First-principles data

Crystal & Space group & Method & Result \\
\hline
HgO6TeZr & P-31c, no. 163 & r²SCAN & volume per atom 14 Å³/atom \\
Hf2ZrCo2Si3 & Cmcm & r²SCAN & Co spin moment magnitude (with SOC) 0.71 μB; total spin magnetization with SOC 1.44 μB per formula unit \\
CaPTe3 & P21/c, no. 14 & HSE & calculated smallest direct band-gap energy Eg,dir 1.93 eV; calculated band gap with SOC 1.75 eV; calculated minimum direct band gap with spin-orbit coupling 1.92 eV \\
Co3Hf2Si4 & Cmce, no. 64 & r²SCAN & ratio of absorption cross-section to particle volume for a small sphere suspended in water at wavelengths of 400 to 700 nm 13 μm²/μm³; ratio of absorption cross-section to particle volume for a small sphere suspended in water at wavelengths of 700 to 1350 nm 5.2 μm²/μm³ \\